Q: What does r2SCAN+D3(BJ) give for monoclinic ordered Hf₀.₅Zr₀.₅I₂Cl (C2) (under biaxial strain of +2% in the (001) plane, other dimensions fixed) (remark: doubtful: the gap is so narrow that the bands may be crossed or inverted)?
A: The calculated energy gap is 0.04 eV.

Task: estimate the hybrid DFT (HSE06) result for tetragonal BaSrYTaO₆ (I-4).
Answer: calculated energy gap 5.29 eV

Task: estimate the hybrid DFT (HSE06) result for trigonal Sn₅Ge₁₀Pb (P3m1) (+2% (0001) biaxial strain).
Answer: calculated energy gap 0.00 eV

Task: estimate the MS-PBEl result for chalcopyrite CuBSe₂ (at 6 gigapascals).
Answer: calculated energy gap 1.51 eV

Task: estimate the rMS-RPBEl result for tetragonal Ag₄AlSnSb₂ (P-4m2) (at the lattice parameters of Ag₄InSnSb₂).
Answer: calculated energy gap 0.00 eV

Task: estimate the r2SCAN+rVV10 result for monoclinic ordered Zr₀.₂₅Ti₀.₇₅O₂ (Pm) (uniaxial [010] strain of +2.4%).
Answer: calculated energy gap 2.93 eV

Task: estimate the HSEsol result for monoclinic Cr₂Cu₂SbS₆ (C2/m) (all spins aligned parallel).
Answer: calculated energy gap 0.54 eV

Q: What does HSE06@PBE give for monoclinic ordered WSe₀.₂₅Te₁.₇₅ (Pm)?
A: The calculated energy gap is 1.18 eV.

Q: What does DFT (r2SCAN) give for orthorhombic iodine(V) fluoride (Cmc2₁) (+3% (001) biaxial strain)?
A: The calculated energy gap is 5.54 eV.

Q: What does HSE03 give for monoclinic Pd₃Mn₇ (C2/m) (at the lattice parameters of Pd₃Ni₇)?
A: The calculated energy gap is 0.00 eV.

Task: estimate the AM05 result for Zr2Ti4TaMoGe4 (I4mm).
Answer: calculated energy gap 0.00 eV

Task: estimate the DFT (PBEsol) result for orthorhombic Ca₂CdO₃ (Immm) (at the lattice parameters of Ca₂MgO₃).
Answer: calculated energy gap 2.53 eV

Task: estimate the DFT-LDA result for monoclinic Cu₂HgSnS₂Se₂ (C2).
Answer: calculated energy gap 0.00 eV

Task: estimate the hybrid DFT (HSE06) result for full-Heusler MnPd₂Sn.
Answer: calculated energy gap 0.00 eV

Q: What does HISS give for rhombohedral Au₂CuSn₄ (R-3m)?
A: The calculated energy gap is 0.00 eV.

Task: estimate the HISS result for Ru4CoAu4 (I4/mmm) (-1.2% biaxial strain in the (100) plane).
Answer: calculated energy gap 0.00 eV